First-principles data

Sr2ZnGeN (space group P21/m), (010) surface, 3.8 Å film / HSE06 / calculated electronic band gap 0.91 eV
CaPd₂Ag₄ (space group I4/mmm, No. 139), neutral Ag monovacancy (VAg), 28-atom simulation cell / HISS / density of states N(E) averaged over approximately EF ± 0.4 eV 0.242 states/eV per atom
Cu4I3Cl (space group P-42m), under -1% of biaxial strain in the (001) plane (on the ordered crystal's own axes) / PBEsol (remark: doubtful) / c-axis lattice parameter 5.873 angstrom
Sr2Sb2Te, (101) film, about 12 Å thick (on the ordered crystal's own axes) / r2SCAN / calculated electronic band gap 0.27 eV
ordered YIn₀.₂Al₀.₈ (space group P4/mmm, No. 123), (110)-oriented surface, slab thickness = 10.1 Å / LDA / calculated electronic band gap 0.00 eV
InAl₅Sb₆ (space group Pm, No. 6), neutral antisite Sb on the Al sublattice (SbAl) (site 5 of 5), 24-atom simulation cell, with respect to the elemental phases / MS0 (remark: doubtful: it includes the strain energy of another functional's geometry) / formation energy E_f 2.06 eV
Mg₂Rh₂Al (space group P4/mbm, No. 127) / PBEsol / density of states N(E) averaged over approximately EF ± 0.4 eV 0.280 states/eV per atom
ordered Cd₀.₂₅Hg₀.₅Zn₀.₂₅Te (space group P4̄m2, No. 115), neutral Te self-interstitial (Teᵢ), 32-atom simulation cell, with respect to the elemental phases / PBEsol / formation energy E_f 1.54 eV
NaLiTe (space group Pnma, No. 62), (100)-oriented surface, slab thickness = 11.4 Å / HSE06 / average nearest-neighbor distance 2.803 angstrom / slab thickness between the outermost nuclei 10.76 angstrom / shortest interatomic distance 2.572 angstrom
Ti₂VCN₂ (space group I4/mmm, No. 139) / TM / density of states N(E) averaged over approximately EF ± 0.2 eV 0.404 states/eV per atom
Nb₂Mn₃Ge (space group R3̄m, No. 166), neutral antisite Ge on the Nb sublattice (GeNb), 24-atom simulation cell / r2SCAN (remark: doubtful) / total spin magnetic moment of the cell 21.75 μ_B
Ta₆CoC₃S₆ (space group C2/m, No. 12), neutral S monovacancy (VS) (site 2 of 2), 32-atom simulation cell / r2SCAN / density of states N(E) averaged over approximately EF ± 0.4 eV 0.277 states/eV per atom / spin polarisation of the electronic states near the Fermi level -10.76 % / total spin magnetic moment of the cell 3.83 μ_B / largest single-site spin moment (m_max) 1.820 μ_B
BaPdGeSi2 (space group I4mm), (100) surface, 4.4 Å film / PBEsol / specific surface energy 0.92 J m⁻²
4Hb-tantalum diselenide, Sc atom occupying a Ta lattice site (ScTa) (site 1 of 2), 1 of 16 replaced / r2SCAN (remark: doubtful: the cells may differ in a second way, such as a distortion that only some of them made, so their differences needn't come from the stated change) / density of states N(E) averaged over approximately EF ± 0.4 eV 0.473 states/eV per atom
beta-indium monoselenide, Ir atom occupying an In lattice site (IrIn), 1 of 16 replaced / HSE06+D3(BJ) / calculated occupied-unoccupied gap 0.000 eV
SrScP (space group P4/nmm), (100) surface, 10.4 Å film / MS1 / work function Φ 3.16 eV
LaY₂Li₂Ag (space group I4mm, No. 107) / PET-OMat-S (machine-learned potential) / V/N 26.1 Å3/atom
Ni₆Zn₂C (space group Fm3̄m, No. 225), (111)-oriented surface, slab thickness = 12.5 Å / r2SCAN+rVV10 / density of states N(E) averaged over approximately EF ± 0.2 eV 0.512 states/eV per atom
La₄YGa₅ (space group P4/mmm, No. 123), (110)-oriented surface, slab thickness = 10.3 Å / r2SCAN / specific surface energy 0.92 J m⁻²
wolframite-type gallium tantalate (space group P2/c, No. 13), (010)-oriented surface, slab thickness = 5.6 Å / r2SCAN (remark: doubtful: the cells may differ in a second way, such as a distortion that only some of them made, so their differences needn't come from the stated change) / E_vac − E_CBM 3.50 eV
silver astatide (AgAt) (space group F4̄3m, No. 216), neutral At monovacancy (VAt), in the astatine-rich limit, using a cell of 32 atoms / PET-MAD-S 1.6 (machine-learned potential) / formation energy E_f -0.01 eV
Sr₃Cu₂Ga₇ (space group C2/m, No. 12), (100)-oriented surface, slab thickness = 9.1 Å / PET-OMAD-S (machine-learned potential) / specific surface energy 0.77 J m⁻²
Nb₂Cr (space group I4/mmm, No. 139), neutral antisite Nb on the Cr sublattice (NbCr), in the chromium-rich limit, using a cell of 27 atoms / HSE06 (remark: doubtful: it includes the strain energy of another functional's geometry) / formation energy E_f -1.04 eV
ordered Mg₀.₅Zn₀.₅Zr₂ (space group P4/mmm, No. 123), (110)-oriented surface, slab thickness = 8.9 Å / PBEsol / specific surface energy 1.66 J m⁻²